Crystal & Space group & System & Method & Remark & Result \\
\hline
anatase O$_{2}$Ti & I4$_{1}$/amd, No. 141 & Cu$_{Ti}$, charge +2, spin 5/2, about Cs symmetry, nucleus: Cu with 6 O at 1.93 to 2.01 Å, part of the defect and with the most spin & HSE06 & transition-metal guests' couplings missed their lab check; a lower, rearranged state exists; much of the isotropic part may be the PAW potential's error; the orbital term is left out, and may be large & copper-63 hyperfine interaction along the principal axis of weakest coupling -139 MHz; intermediate-magnitude principal value of the ⁶³Cu hyperfine tensor -141 MHz; ⁶³Cu principal hyperfine coupling constant (largest in magnitude) -147 MHz; core-polarization contribution to the isotropic hyperfine coupling constant of ⁶³Cu -66.6 MHz \\
3C-CSi & F-43m, No. 216 & Cd$_{Si}$, charge state +1, 3 unpaired electrons & PBEsol & from a small supercell, whose images affect the defect strongly; sensitive to a small gap between the defect's levels & Cd–C stretching force constant for the 4 nearest C neighbors 6.9 eV/Å² \\
InP & F-43m, No. 216 & perfect dislocation of pure screw character, Burgers vector 1/2⟨110⟩, line along ⟨110⟩, core structure: glide set, reconstructed with a double period, dipole array with cores 20 Å apart & r2SCAN & not checked against measurements & θ$_{min}$ (dislocation core) 90 deg; upper limit of the bond-angle range at the core 128 deg; minimum relative change in atomic Voronoi volume at the dislocation core, relative to bulk -4.2 %; max. ΔV/V$_{bulk}$ of the atomic Voronoi cells at the core 11.0 % \\
W & Im-3m, No. 229 & hafnium on a tungsten site at a coherent twin boundary (CTB) on (112) & r2SCAN & not checked against measurements & E$_{seg}$ at the site nearest the fault plane, negative for binding -0.094 eV \\
surface reaction CH$_{3}$C(CH$_{2}$)CH$_{3}$_ads → CH$_{3}$C(CH$_{2}$)CH$_{2}$_ads + H_ads on single-crystal Cu(111) & - & - & r2SCAN+rVV10//rev-vdW-DF2 & not checked against measurements & ΔE$_{rxn}$ (species adsorbed separately) 0.24 eV \\
solid Al(iPr-amd)2Cl & - & hypothetical molecular crystal isostructural with its gallium counterpart, space group C2/c, 2 formula units per primitive cell & PBE0-D4//rev-vdW-DF2 & the same calculation in rev-vdW-DF2 missed its lab check on differences between like compounds & electronic energy change on sublimation (no vibrational terms) 117.9 kJ mol⁻¹; enthalpy of sublimation at 298 K, estimated as the static sublimation energy minus 2RT 113.0 kJ mol⁻¹; D4 vdW part of the vibrationless sublimation energy 131.0 kJ mol⁻¹ \\
fifth intermediate in the aqueous cleavage of the Si-N bond of Si(NH2)2F-NHSiH3 (a cluster model of silicon nitride) by HF2⁻ & - & 2 further explicit waters, etchant at 1 mol/L, associative path; at this point: adduct & B3LYP-D4/C-PCM & - & distance between the central Si and the leaving N 2.049 Å \\
a free-standing (111) film of 8 cation layers cut from polar orthorhombic (Pca21) Hf0.5Zr0.5O2 & - & polar axis c, Hf and Zr in alternate planes, with 1 × (OH⁻ added on the positive face and H⁺ added on the negative face) per 45 Å² cell & r2SCAN+rVV10 & not checked against measurements & layer-averaged cation Bader charge (cation layer 7, numbered from the positive face of the polarisation) 2.68 e; layer-averaged cation Bader charge (cation layer 8, numbered from the positive face of the polarisation) 2.65 e \\
CH$_{3}$NH* → CH$_{3}$* + NH* on the N-terminated ε-TaN(10-11) surface & - & - & harmonic transition-state theory on r2SCAN+rVV10//rev-vdW-DF2 & the same calculation in rev-vdW-DF2 missed its lab check on barriers & log10(k$_{f}$/s⁻¹) at 200 °C -0.6; log10(k$_{f}$/s⁻¹) at 300 °C 1.8; log10(k$_{f}$/s⁻¹) at 400 °C 3.5; 300 °C reverse rate constant per site at unit coverages, log10(k/s⁻¹) -9.4 \\
amorphous InGaZnO_x (In/Ga/Zn molar ratio 2/2/1) & - & In atom (bonded to 5 O at 2.09 to 2.24 Å), sample 4, generated by quenching, no defect introduced & r2SCAN & such values missed their lab check, which had only other elements; a learned potential made the glass & ¹¹⁵In C_Q 248 MHz; asymmetry η$_{Q}$ of the quadrupole coupling tensor 0.75 \\
B$_{2}$Hf & P6/mmm, No. 191 & Ru$_{Hf}$, rich limits from the elemental reference phases or the onset of spontaneous vacancy formation, neglecting secondary compound phases & optB86b-vdW on r2SCAN geometries & not checked against measurements; may not be converged with the cell's size & heat of solution of bulk ruthenium at the Hf-rich limit 4.47 eV; heat of solution of bulk ruthenium at the B-rich limit 1.35 eV \\
H_i in the interfacial region of Si$_{4}$O$_{5}$N$_{2}$ on Si(001) & - & 8.2 Å into the Si from interface 2, bonded to 2 Si at charge +1, bonded to 1 Si at charge -1, Fermi level at the VBM of Si, against H2 molecules & HISS & one site in one model; not checked against measurements & formation energy of the +1 charge state 0.61 eV; formation energy of the 0 charge state 1.78 eV; formation energy of the -1 charge state 2.83 eV \\